Computed values

We ran DFT-HSE06 on PbSeO3 (P2_1/m) and found that its calculated minimum direct band gap is 4.12 eV. When it is measured, the band gap is 3.17 eV. We ran DFT-PBE on rhombohedral NdAlO3 (remark: 4f levels left out) and found that its calculated minimum direct band gap is 4.38 eV. When LiAlPoTe (I212121) is calculated with HSEsol, the calculated minimum direct band gap is 2.59 eV, the density is 5.03 g/cc and the energy relative to the most stable decomposition products is 1 meV per atom. We ran HSEsol on MgTe2O5 (P4_2/nbc) and found that its calculated minimum direct band gap is 4.66 eV, its calculated band gap in the presence of spin-orbit coupling is 4.60 eV, its density is 5.18 g/cc and its energy relative to the most stable decomposition products is 10 meV per atom.